| crystal | space group | case | method | remark | result |
|---|---|---|---|---|---|
| TaW4 | R-3m | +2% biaxial strain in the (11-20) plane, other dimensions held | PET-OMAD-S (machine-learned potential) | - | elastic strain energy 23.40 meV atom⁻¹; direction-averaged in-plane stress σ$_{ip}$ (positive for tension) 11.21 GPa |
| 1T-PtS$_2$ | P$\bar{3}$m1 | (10$\bar{1}$0)-plane biaxial strain: +3% | DFT (LDA) | - | elastic strain energy 12.03 meV atom⁻¹; direction-averaged in-plane stress σ$_{ip}$ (positive for tension) 3.850 GPa |
| Ba$_2$SnPbO$_6$ | C2/m | uniaxially strained by +2% along [100] | DFT-PBEsol | - | elastic strain energy 3.124 meV atom⁻¹; uniaxial stress (+ tensile, − compressive) 3.341 GPa |
| GaAl$_2$P$_3$ | P3m1 | +3% [0001] uniaxial strain, lateral dimensions fixed | DFT-PBEsol | - | elastic strain energy 9.167 meV atom⁻¹; uniaxial stress (+ tensile, − compressive) 4.818 GPa |
| CaMg$_2$Sb$_2$ | P$\bar{3}$m1 | +1.5% [11$\bar{2}$0] uniaxial strain, lateral dimensions fixed | DFT-PBEsol | - | elastic strain energy 1.543 meV atom⁻¹; uniaxial stress (+ tensile, − compressive) 1.198 GPa |
| ilmenite CdSnO3 | R-3 | -0.75% uniaxial strain along [11-20] | DFT (LDA) | - | elastic strain energy 0.395 meV atom⁻¹; uniaxial stress (+ tensile, − compressive) -1.305 GPa |
| Si$_2$CN$_4$ | Aea2 | (001)-plane biaxial strain: +1% | SevenNet-0+D3(BJ) (machine-learned potential) | - | elastic strain energy 3.043 meV atom⁻¹; direction-averaged in-plane stress σ$_{ip}$ (positive for tension) 3.677 GPa |
| Bi$_2$In$_2$S$_5$O | P1 | (010)-plane biaxial strain: -2.25% | DFT-PBEsol | - | elastic strain energy 6.618 meV atom⁻¹; direction-averaged in-plane stress σ$_{ip}$ (positive for tension) -2.074 GPa |
| GaAlNP | P3m1 | uniaxially strained by -2.25% along [11$\bar{2}$0] | DFT-HSE06 | - | elastic strain energy 3.731 meV atom⁻¹; uniaxial stress (+ tensile, − compressive) -3.556 GPa |
| HfTiN$_2$S | I4mm | (001)-plane biaxial strain: -0.5% | DFT-r2SCAN | - | elastic strain energy 0.655 meV atom⁻¹; direction-averaged in-plane stress σ$_{ip}$ (positive for tension) -1.133 GPa |
| Hf3SnO8 | I-42m | +3.6% biaxial strain in the (001) plane | DFT-r2SCAN | - | elastic strain energy 46.77 meV atom⁻¹; direction-averaged in-plane stress σ$_{ip}$ (positive for tension) 17.61 GPa |
| Mg2HfTiO6 | R3 | -0.75% uniaxial strain along [0001] | DFT-PBEsol | - | elastic strain energy 0.425 meV atom⁻¹; uniaxial stress (+ tensile, − compressive) -1.685 GPa |
| Ga2S2Te | Cc | -1.5% uniaxial strain along [100] | r2SCAN+SOC | - | elastic strain energy 0.986 meV atom⁻¹; uniaxial stress (+ tensile, − compressive) -0.824 GPa |
| monoclinic Cu$_2$SiS$_3$ | Cc | (001)-plane biaxial strain: +1.5% | CHGNet 0.3.0 (machine-learned potential) | - | elastic strain energy 1.665 meV atom⁻¹; direction-averaged in-plane stress σ$_{ip}$ (positive for tension) 1.086 GPa |
| CaIn$_2$O$_4$ | Cmcm | (100)-plane biaxial strain: +0.5% | DFT-PBEsol | - | elastic strain energy 0.605 meV atom⁻¹; direction-averaged in-plane stress σ$_{ip}$ (positive for tension) 1.533 GPa |
| HfS$_2$ | R$\bar{3}$m | +1% [0001] uniaxial strain, lateral dimensions fixed | DFT (LDA) | - | elastic strain energy -0.076 meV atom⁻¹; uniaxial stress (+ tensile, − compressive) 0.350 GPa |
| AuAlS$_2$ | C2/c | (001)-plane biaxial strain: +1.5% | DFT-r2SCAN | - | elastic strain energy 3.477 meV atom⁻¹; direction-averaged in-plane stress σ$_{ip}$ (positive for tension) 1.966 GPa |
| SrCuSeF | P4/nmm | -2% uniaxial strain along [110] | PET-OMAD-S (machine-learned potential) | - | elastic strain energy 1.537 meV atom⁻¹; uniaxial stress (+ tensile, − compressive) -1.418 GPa |
| KCaI2Br | P1 | +2% biaxial strain in the (001) plane | DFT-r2SCAN | - | elastic strain energy 2.512 meV atom⁻¹; direction-averaged in-plane stress σ$_{ip}$ (positive for tension) 0.478 GPa |
| MgAg$_2$Al$_2$ | C2/m | (001)-plane biaxial strain: +3.6% | DFT-PBEsol | doubtful | elastic strain energy 12.77 meV atom⁻¹ |
| Pt$_5$Au | P4/mmm | (001)-plane biaxial strain: +2.4% | HSE12 | doubtful | elastic strain energy -1.407 meV atom⁻¹ |
| CsRbGeBr$_4$ | I4mm | (110)-plane biaxial strain: -1% | DFT-PBEsol | - | elastic strain energy 0.693 meV atom⁻¹; direction-averaged in-plane stress σ$_{ip}$ (positive for tension) -0.309 GPa |
| SrCa2As2 | P-3m1 | +2.4% biaxial strain in the (0001) plane | DFT-r2SCAN | - | elastic strain energy 7.828 meV atom⁻¹; direction-averaged in-plane stress σ$_{ip}$ (positive for tension) 1.642 GPa |
| InGaS$_3$ | Cmc2$_1$ | (010)-plane biaxial strain: +1.5% | r2SCAN+D3(BJ) | - | elastic strain energy 4.343 meV atom⁻¹; direction-averaged in-plane stress σ$_{ip}$ (positive for tension) 2.042 GPa |
| scheelite SrWO$_4$ | I4$_1$/a | +1.6% [110] uniaxial strain, lateral dimensions fixed | DFT-r2SCAN | - | elastic strain energy 1.539 meV atom⁻¹; uniaxial stress (+ tensile, − compressive) 2.037 GPa |
| MgAg$_2$SnSe$_4$ | I$\bar{4}$2m | (100)-plane biaxial strain: +1% | SevenNet-l3i5+D3(BJ) (machine-learned potential) | - | elastic strain energy 0.449 meV atom⁻¹; direction-averaged in-plane stress σ$_{ip}$ (positive for tension) 0.262 GPa |
| Ge$_2$Si | I4$_1$/amd | (110)-plane biaxial strain: -1% | PET-MAD-S 1.6 (machine-learned potential) | - | elastic strain energy 1.616 meV atom⁻¹; direction-averaged in-plane stress σ$_{ip}$ (positive for tension) -1.230 GPa |
| δ-TiN | - | [001]–[110] shear strain: +3.6% | MEAM (force field) | - | elastic strain energy 6.499 meV atom⁻¹; τ 6.115 GPa |
| CaMg$_2$Bi$_2$ | P$\bar{3}$m1 | (0001)-plane biaxial strain: -1.5% | DFT (LDA) | - | elastic strain energy 4.019 meV atom⁻¹; direction-averaged in-plane stress σ$_{ip}$ (positive for tension) -1.538 GPa |
| GeSi$_3$C$_4$ | P$\bar{4}$m2 | uniaxially strained by +3% along [001] | DFT-r2SCAN | - | elastic strain energy 10.01 meV atom⁻¹; uniaxial stress (+ tensile, − compressive) 10.19 GPa |
| Rh$_2$ZnIn | P4/mmm | +2% (110) biaxial strain, out-of-plane dimension fixed | PET-OMat-S (machine-learned potential) | - | elastic strain energy 12.91 meV atom⁻¹; direction-averaged in-plane stress σ$_{ip}$ (positive for tension) 6.369 GPa |
| Al$_2$AsSb | P$\bar{4}$m2 | +2.4% (001) biaxial strain, out-of-plane dimension fixed | DFT-r2SCAN | - | elastic strain energy 13.00 meV atom⁻¹; direction-averaged in-plane stress σ$_{ip}$ (positive for tension) 3.168 GPa |